Calculated properties

Crystal	Symmetry	Theory	Remark	Energy of mixing from SrTiO3 and SrRuO3 in the Pm-3m structure [meV/atom]
Sr2TiRuO6	Fm-3m, No. 225	MACE-MPA-0 (machine-learned potential)	doubtful: the cell and its end members may not have kept one structure	-24.17